zinc-blende SiGe in F-43m, N on Si's site, an ordered alloy, in its lowest form at each charge / r²SCAN (remark: not checked against measurements) / (+1/0) donor level above the valence band: 0.21 eV / dε(+1/0)/dP, referenced to the VBM: 2 meV/GPa / rate of change with pressure of EC − ET for the (+1/0) level: -20 meV/GPa
wurtzite ZnO with In on 12.5% of the cation sites and compensating vacancies on 6.25% of the cation sites, stress-free, one quasi-random Zn39In6O48 cell, single domain / r²SCAN (remark: not checked against measurements) / piezoelectric coefficient e33: 1.41 C m⁻² / piezoelectric coefficient e31: -0.44 C m⁻² / piezoelectric coefficient e15: -0.38 C m⁻² / effective piezoelectric stress coefficient e31,f of a clamped film: -1.24 C m⁻²
the product complex of the gas-phase ligand exchange ZnCl2 + Al(C2H5)3 → Zn(C2H5)Cl + Al(C2H5)2Cl, singlet / ωB97X-D3(BJ) / S_rel (298 K, 1 bar, separated reactants as zero): -156.3 J/(mol K) / Cl–Al bond length (additional bond between the reactants): 2.30 angstrom / Cl-Al MBO (additional reactant–reactant bond): 0.60 / sum of Hirshfeld charges on the atoms of the first reactant: 0.15 e
Ne + Ti system (two neutral atoms in free space), lowest electronic state found, spin-unrestricted / scalar-relativistic ωB97M-V (remark: unlike r2SCAN's) / net number of unpaired electrons at 2.6 Å: 2 / net number of unpaired electrons at 2.8 Å: 2
pristine Cu(111), pentakis(dimethylamido)tantalum adsorbed on a full inhibitor layer of butanethiol (bound by BuSH → C4H9S* + ½ H2; 6.1 per nm²), less one molecule per cell,, 1.48 nm² cell, gas at 10 Pa / transition-state theory on rev-vdW-DF2//r2SCAN+rVV10 (remark: not checked against measurements; with estimated vibrations) / base-10 logarithm of the equilibrium fractional coverage of the intact adsorbate at 250 °C, without reactions: -12.0
H-substituted InGaZnO₄ (R3m, 6.25% of the O sublattice, 3.1×10²¹ cm⁻³), crystal with Ga and Zn in separate layers, periodic array of neutral dopants, site beside 1 Ga and 3 Zn, at the undoped r2SCAN lattice, no spin-orbit coupling / TASK on r2SCAN geometries (remark: the same calculation in HSE06 missed its lab check) / calculated change in Eg on adding as many electrons to the undoped host in jellium: -0.074 eV / blue shift of the absorption edge of the undoped host at the same electron concentration in jellium: 1.866 eV / optical mass of the pristine host at the same free-electron density with compensating jellium: 0.649 m_e / unscreened plasma energy ħω_p of the undoped host at the same electron density in jellium: 2.55 eV
Ga-substituted wurtzite Al₀.₇₅Sc₀.₂₅N (33.3% cation-site substitution), stress-free, one quasi-random Al20Ga16Sc12N48 cell / r2SCAN+rVV10 / (Z*11 + Z*22)/2 of N, mean, with axis 3 along c: -2.73 e / mean BEC of N along c: -2.87 e
acetic acid-induced Ga–O scission in Ga(OH)₂(H₂O)-OGa(OH)₂(H₂O) (a cluster mimicking Ga₂O₃) in aqueous medium, 3 further explicit waters, etchant at 1 mol/L, a path on which the metal first binds the new group / PBE0-D3(BJ)/SMD//B3LYP-D4 (remark: this method missed its lab check; the change with temperature is unreliable; the metal has fewer neighbors than in many solids, so may react far more easily than its film; the metal may hold too few waters; ωB97M-V's barriers on metals are below measured ones; forms with a further bridge, which can be much lower, were left out) / log10 of the Eyring rate constant per bond (s⁻¹) at 80 °C and 1 M etchant: 7.0
*SiF₂(CH₃)₂ → *SiF(CH₃)₂ + *F over Ru(0001) / rev-vdW-DF2 (remark: DFT didn't follow the whole path) / TS Si···F distance (bond cleavage): 2.07 angstrom / ν‡ (magnitude of the imaginary frequency, fixed slab): 147 cm^-1 / net adsorbate charge at the transition state from Bader analysis: -0.43 e / ZPE difference between transition state and initial state: -0.05 eV
superlattice of alternating rutile TiO₂ and ZrO₂ layers in the (001) orientation, 1 and 1 cation planes in turn, stress-free, space group Cmc21 / GGA-PBEsol (remark: not checked against measurements) / lowest non-acoustic phonon frequency at the gamma point (24-atom cell, LO-TO splitting omitted): 61 cm^-1 / highest Γ-point optical phonon frequency (24-atom cell, without LO-TO splitting): 800 cm^-1
Zn-Zr codoped zincblende GaN with 25% and 25% of the cations replaced, respectively, stress-free, one quasi-random Ga24Zn12Zr12N48 cell / r²SCAN (remark: the same calculation in HSE06 missed its lab check) / calculated VBM–CBM gap (counting any defect levels): 1.7 eV
In-Ga-Zn oxide (amorphous, 1:1:4 metal atomic ratio), Zn atom (bonded to 3 O; to 4 O without the defect; 1.72 Å from the defect) at an O vacancy (charge 0; the missing O was bonded to 1 In and 3 Zn; nearest metals Zn at 1.5 Å, Zn at 1.7 Å, In at 1.9 Å, Zn at 2.5 Å and Zn at 3.6 Å) / HSE06 on r2SCAN geometries (remark: such values missed their lab check; a learned potential made the glass) / ⁶⁷Zn NMR quadrupolar coupling parameter C_Q: 14.4 MHz